K5AgO2Po in P4/mmm, no. 123
functional: PET-MAD-S 1.6 (machine-learned potential)
remark: without LO-TO splitting
maximum zone-center phonon frequency (no LO-TO splitting): 534 1/cm

Rb3NiO2 in P4_2/mnm, no. 136, under uniaxial strain of +1.5% in the [110] direction
functional: DFT-HSE06
maximum atom-resolved spin moment: 0.947 μB

Zr2N2O in I4/mmm, no. 139, (100) plane strained biaxially by +2%
functional: SCAN+rVV10
average volume per atom: 17.9 Å³/atom

Zr4CoNi in I422, no. 97
functional: DFT-PBEsol
C33: 173.9 GPa
C44: 29.49 GPa
VRH Poisson's ratio: 0.402
polycrystalline longitudinal sound velocity: 4.698 km/s
speed of sound (shear waves, polycrystal): 1.906 km/s
Debye characteristic temperature from elastic data: 246.9 K